According to DFT (r2SCAN), a K_{i} center in RbFe2P2 (I4/mmm) (remark: may include the filling of a band) has a binding energy E_b of one inserted K atom of -1.47 eV and a single-K insertion potential of -1.47 V.